Al3GaNb2Zr3 (P-3m1) by DFT (r2SCAN) (remark: the magnetic order is undecided) => maximum local moment m_max 0.23 Bohr magnetons, magnetisation μ0M 0.05 T, modulus of the electron spin polarization P(EF) 8 %, E(lowest non-FM order) − E(FM) 1 meV per magnetic atom
Cs3BAsP (Cc) by hybrid DFT (HSE06) => theoretical band gap 2.3 eV